When the gas-phase ion-pair formation e⁻ + Hacnac → CH3C(O)CHC(CH3)NH⁻ + CH3⁺ + e⁻ (parent molecule: 4-methylamino-3-penten-2-one) is calculated with ωB97M-V//ωB97X-D3(BJ) (remark: not checked against measurements), the minimum energy thermochemically required for the reaction at 0 K is 10.76 eV.

When the gas-phase dissociative ionization e⁻ + MoCpH → MoCp⁺ + H + 2 e⁻ is calculated with r2SCAN-D4//ωB97X-D3(BJ) (remark: not checked against measurements; a ground state's spin is unsure), the minimum energy thermochemically required for the reaction at 0 K is 8.91 eV.

We ran r2SCAN-D4//ωB97X-D3(BJ) on the gas-phase dissociative ionization e⁻ + ZnCl(dmae) → Zn(dmae) + Cl⁺ + 2 e⁻ (dmae: 2-dimethylaminoethoxo) (remark: not checked against measurements) and found that its minimum energy thermochemically required for the reaction at 0 K is 17.69 eV.

We ran ωB97M-V//ωB97X-D3(BJ) on the gas-phase dissociative ionization e⁻ + Ir(NMe2)3 → Ir(NMe2)2⁺ + NMe2 + 2 e⁻ (remark: not checked against measurements; a ground state's spin is unsure) and found that its minimum energy thermochemically required for the reaction at 0 K is 10.02 eV.

We ran B2GP-PLYP-D3(BJ)//ωB97X-D3(BJ) on the gas-phase DEA channel Ru(O<sub>2</sub>CH)<sub>3</sub> + e⁻ → Ru(O<sub>2</sub>CH)<sub>2</sub>⁻ + O<sub>2</sub>CH (remark: not checked against measurements; a ground state's spin is unsure) and found that its minimum energy thermochemically required for the reaction at 0 K is 1.94 eV.

When the gas-phase EI fragmentation Al(NH<sub>3</sub>) + e⁻ → [NH<sub>3</sub>]⁺ + Al + 2e⁻ is calculated with PBE0-D3(BJ)//ωB97X-D3(BJ) (remark: not checked against measurements; a structure keeps a stray imaginary mode), the minimum energy thermochemically required for the reaction at 0 K is 10.59 eV.

When the gas-phase dissociative ionization e⁻ + ZnCl(NEt2) → ZnCl⁺ + NEt2 + 2 e⁻ is calculated with ωB97M-V//ωB97X-D3(BJ) (remark: not checked against measurements), the minimum energy thermochemically required for the reaction at 0 K is 11.83 eV.

When the gas-phase dissociative ionization e⁻ + SnCl2(CO) → SnCl(CO)⁺ + Cl + 2 e⁻ is calculated with B2GP-PLYP-D3(BJ)//ωB97X-D3(BJ) (remark: not checked against measurements), the minimum energy thermochemically required for the reaction at 0 K is 10.72 eV.

We ran PBE0-D3(BJ)//ωB97X-D3(BJ) on the gas-phase dissociative ionization e⁻ + HfF(NMe2) → HfF + NMe2⁺ + 2 e⁻ (remark: not checked against measurements; a ground state's spin is unsure; the ion is taken intact, though it has a lower isomer) and found that its minimum energy thermochemically required for the reaction at 0 K is 12.51 eV.

When the gas-phase dissociative electron attachment e⁻ + WEtCl5 → WCl5 + C2H5⁻ is calculated with ωB97M-V//ωB97X-D3(BJ) (remark: not checked against measurements), the minimum energy thermochemically required for the reaction at 0 K is 1.03 eV.

We ran r2SCAN-D4//ωB97X-D3(BJ) on the gas-phase dissociative ionization e⁻ + TaCl4(OiPr) → TaCl4 + OiPr⁺ (rearranged) + 2 e⁻ (remark: not checked against measurements) and found that its minimum energy thermochemically required for the reaction at 0 K is 9.85 eV.

We ran PBE0-D3(BJ)//ωB97X-D3(BJ) on the gas-phase dissociative electron attachment e⁻ + Al(MeCp)Me2 → Al(MeCp)Me + CH3⁻ (remark: not checked against measurements) and found that its minimum energy thermochemically required for the reaction at 0 K is 3.23 eV.

We ran r2SCAN-D4//ωB97X-D3(BJ) on the gas-phase ion-pair formation e⁻ + WO2(OiPr)2 → WO2(OiPr)⁻ + OiPr⁺ (rearranged) + e⁻ (remark: not checked against measurements) and found that its minimum energy thermochemically required for the reaction at 0 K is 8.59 eV.

We ran B2GP-PLYP-D3(BJ)//ωB97X-D3(BJ) on the gas-phase dissociative electron attachment e⁻ + 1,4-C6H4F2 → C6H4F⁻ (SMILES Fc1cc[c]cc1) + F (parent molecule: 1,4-difluorobenzene) (remark: not checked against measurements) and found that its minimum energy thermochemically required for the reaction at 0 K is 4.11 eV.

When the gas-phase ion-pair formation e⁻ + AlCl(NHMe) → AlCl⁻ + NHMe⁺ (rearranged) + e⁻ is calculated with B2GP-PLYP-D3(BJ)//ωB97X-D3(BJ) (remark: not checked against measurements), the minimum energy thermochemically required for the reaction at 0 K is 8.07 eV.

We ran ωB97M-V//ωB97X-D3(BJ) on the gas-phase dissociative electron attachment e⁻ + SiCl2I2 → SiCl2I + I⁻ (remark: not checked against measurements) and found that its minimum energy thermochemically required for the reaction at 0 K is 0.04 eV.

When the gas-phase dissociative ionization e⁻ + IrCp(CO)(NCMe) → IrCp(NCMe) + CO⁺ + 2 e⁻ (NCMe: acetonitrile) is calculated with B2GP-PLYP-D3(BJ)//ωB97X-D3(BJ) (remark: not checked against measurements), the minimum energy thermochemically required for the reaction at 0 K is 17.13 eV.

We ran PBE0-D3(BJ)//ωB97X-D3(BJ) on gas-phase dissociative electron capture by Ag(allyl) producing allyl⁻ and a free Ag atom (remark: not checked against measurements) and found that its minimum energy thermochemically required for the reaction at 0 K is 0.74 eV.

When the gas-phase ion-pair formation e⁻ + MoCl4(OiPr) → MoCl3(OiPr)⁺ + Cl⁻ + e⁻ is calculated with ωB97M-V//ωB97X-D3(BJ) (remark: not checked against measurements), the minimum energy thermochemically required for the reaction at 0 K is 6.69 eV.

We ran B2GP-PLYP-D3(BJ)//ωB97X-D3(BJ) on the gas-phase dissociative electron attachment e⁻ + FeCpCl(CO) → FeCl(CO)⁻ + Cp (remark: not checked against measurements; a ground state's spin is unsure) and found that its minimum energy thermochemically required for the reaction at 0 K is 1.29 eV.

When the gas-phase dissociative ionization e⁻ + SiCl3(NEtMe) → SiCl2(NEtMe)⁺ + Cl + 2 e⁻ is calculated with ωB97M-V//ωB97X-D3(BJ) (remark: not checked against measurements), the minimum energy thermochemically required for the reaction at 0 K is 11.31 eV.

We ran PBE0-D3(BJ)//ωB97X-D3(BJ) on the gas-phase dissociative electron attachment e⁻ + RuFCl3 → RuFCl2⁻ + Cl (remark: not checked against measurements; a ground state's spin is unsure) and found that its minimum energy thermochemically required for the reaction at 0 K is -1.04 eV.

When dissociative ionization of gaseous CCl<sub>2</sub>Br into CClBr + Cl⁺ + 2 e⁻ by electron impact is calculated with B2GP-PLYP-D3(BJ)//ωB97X-D3(BJ) (remark: not checked against measurements), the minimum energy thermochemically required for the reaction at 0 K is 15.82 eV.

We ran ωB97M-V//ωB97X-D3(BJ) on dissociative ionization of gaseous PtS<sub>2</sub> into PtS + S⁺ + 2 e⁻ by electron impact (remark: not checked against measurements; spin-contaminated) and found that its minimum energy thermochemically required for the reaction at 0 K is 13.63 eV.